Computed values

Calculations on Co₄PtSc [F4̄3m] with r2SCAN-L yield a calculated bandgap of 0.00 eV.
With HISS, we obtain for ordered Ga₁.₅Al₀.₅Se₀.₅TeS₁.₅ [Cm] a calculated bandgap of 0.88 eV.
Calculations on GeSbTe₃ [R3m] with hybrid DFT (HSE06) yield a calculated bandgap of 0.00 eV.
With hybrid DFT (HSE06), we obtain for SnGa₄Sb₂Te [I4̄2m] a calculated bandgap of 0.66 eV.
With TM, we obtain for Zn₄CaSe₄Te [Imm2] a calculated bandgap of 1.22 eV.
Calculations on Li2AgAs [P63/mmc] with DFT (r2SCAN) yield a calculated bandgap of 0.00 eV.
With hybrid DFT (HSE06), we obtain for Au₂SrGeS₂Se₂ [C2] (remark: doubtful: it relaxed to a cell whose proportions differ from the given one's by over 8%) a calculated bandgap of 2.18 eV.
Calculations on ordered Si₀.₅Ge₀.₅ [Pmma] (+4.5% biaxial strain in the (010) plane) with DFT (r2SCAN) yield a calculated bandgap of 0.00 eV. When Si0.5Ge0.5 (alloy, amorphous) is measured, the optical gap is 1.43 eV (film, hydrogenated a-Si,Ge:H, about 50 at.% Ge, magnetron sputtered, Tauc plot).
With DD-RSH-CAM, we obtain for BiCu₂CsCl₆ [R3̄] a calculated bandgap of 5.52 eV.
With GW (G0W0 from r2SCAN), we obtain for barium orthogermanate [I4/mmm] a calculated bandgap of 4.54 eV.
Calculations on WLi₃O₃F₃ [R3] with DD-RSH-CAM yield a calculated bandgap of 8.80 eV.
With DFT (PBEsol), we obtain for Fe2InPb [Imm2] a calculated bandgap of 0.00 eV.